Simulation summary

Q: What does DFT (r2SCAN) give for the (131) face of Ca$_{2}$PaN$_{3}$ (C2/c)?
A: The IP is 3.2 eV.

Q: What does DFT (r2SCAN) give for the (0001) surface of Li3LaAs2 (P-3m1)?
A: The IP is 3.3 eV.

Q: What does DFT (r2SCAN) give for the (010) face of GaNbO$_{4}$ (P2/c)?
A: The IP is 7.6 eV.

Task: estimate the DFT (r2SCAN) result for the (110) face of La$_{2}$W$_{2}$O$_{9}$ (P2$_{1}$/c).
Answer: IP 6.3 eV

Task: estimate the DFT (r2SCAN) result for the (001) surface of ZnIn2TiO6 (Pmmn).
Answer: IP 6.5 eV

Task: estimate the DFT (r2SCAN) result for the (101) face of SnGe$_{2}$O$_{6}$ (P4$_{2}$/mnm).
Answer: IP 8.2 eV

Task: estimate the DFT (r2SCAN) result for the (100) face of Ca$_{3}$V$_{2}$O$_{8}$ (Fddd).
Answer: IP 5.1 eV

Q: What does DFT (r2SCAN) give for the (100) face of BaSi$_{4}$O$_{9}$ (C2/m)?
A: The IP is 5.1 eV.

Q: What does r²SCAN+rVV10 give for the (110) face of BaGeN$_{2}$ (I$\bar{4}$2d)?
A: The IP is 3.6 eV.

Q: What does r²SCAN+U give for the (100) surface of Cu3Mn2Ta2O12 (Pn-3)?
A: The IP is 6.4 eV.

Task: estimate the r²SCAN+rVV10 result for the (001) face of Cs$_{2}$Mg$_{3}$S$_{4}$ (Ibam).
Answer: IP 3.3 eV

Q: What does DFT (r2SCAN) give for the (001) face of La$_{4}$Zn$_{3}$O$_{4}$TeSe$_{2}$S$_{2}$ (I$\bar{4}$m2)?
A: The IP is 5.1 eV.

Q: What does DFT (r2SCAN) give for the (114) face of Mg$_{3}$B$_{2}$N$_{4}$ (Ccce)?
A: The IP is 3.4 eV.

Q: What does r²SCAN+D4 give for the (001) face of BiCu$_{2}$SbS$_{4}$ (P2$_{1}$/m)?
A: The IP is 4.4 eV.

Q: What does DFT (r2SCAN) give for the (100) face of Na$_{4}$Cu$_{6}$Mg$_{2}$As$_{4}$SeS$_{12}$ (I$\bar{4}$2m)?
A: The IP is 4.1 eV.

Task: estimate the DFT (r2SCAN) result for the (10$\bar{1}$) face of moganite (SiO$_{2}$).
Answer: IP 7.6 eV
In the lab, SiO2 (amorphous) shows an ionisation energy of 9.4 eV.

Task: estimate the r²SCAN+rVV10 result for the (100) face of LaN (P4/nmm).
Answer: IP 3.0 eV

Task: estimate the r²SCAN+rVV10 result for the (001) face of Nb$_{3}$F$_{7}$ (I4/mmm).
Answer: IP 4.2 eV

Task: estimate the r²SCAN+rVV10 result for the (001) face of TlBaBiTeO$_{6}$ (P4/nmm).
Answer: IP 5.8 eV

Q: What does DFT (r2SCAN) give for the (102) face of Os$_{4}$GeSi$_{5}$ (P2$_{1}$2$_{1}$2)?
A: The IP is 4.8 eV.

Q: What does r²SCAN+rVV10 give for the (11$\bar{2}$0) face of BeP$_{2}$N$_{4}$ (R$\bar{3}$)?
A: The IP is 6.1 eV.

Q: What does DFT (r2SCAN) give for the (110) surface of Cd2Ta2O7 (Fd-3m)?
A: The IP is 6.2 eV.

Task: estimate the DFT (r2SCAN) result for the (20$\bar{1}$) face of CoAlO$_{3}$ (C2/m) (ISPIN = 1).
Answer: IP 6.5 eV

Q: What does DFT (r2SCAN) give for the (0001) surface of MgSi2C2 (R-3m)?
A: The IP is 3.3 eV.

Q: What does DFT (r2SCAN) give for the (001) surface of Ba5Ge4S3 (P21/m)?
A: The IP is 3.3 eV.

Task: estimate the DFT (r2SCAN) result for the (11$\bar{2}$) face of Y$_{2}$O$_{2}$(CO$_{3}$) (C2/c).
Answer: IP 6.4 eV

Task: estimate the DFT (r2SCAN) result for the (110) face of zinc-blende AlN.
Answer: IP 5.8 eV
In experiments on AlN (P63mc), the ionisation energy is 9.5 eV (air-exposed epitaxial film, unchanged after sputter and anneal, synchrotron ARUPS).

Q: What does DFT (r2SCAN) give for the (01$\bar{1}$) face of Y$_{8}$AgIn$_{7}$O$_{24}$ (P$\bar{1}$)?
A: The IP is 6.2 eV.

Task: estimate the DFT (r2SCAN) result for the (0001) face of Ba$_{9}$Ge$_{3}$N$_{10}$ (P6$_{3}$/m).
Answer: IP 2.2 eV

Q: What does DFT (r2SCAN) give for the (001) face of Rb$_{2}$Ti$_{2}$O$_{5}$ (C2/m)?
A: The IP is 5.0 eV.

Q: What does DFT (r2SCAN) give for the (101) face of Al$_{2}$SF$_{4}$ (P4$_{2}$/n)?
A: The IP is 7.8 eV.

Q: What does r²SCAN+rVV10 give for the (01$\bar{1}$5) face of Ca$_{7}$Mg$_{2}$Sb$_{2}$Te$_{6}$ (P$\bar{3}$m1)?
A: The IP is 4.3 eV.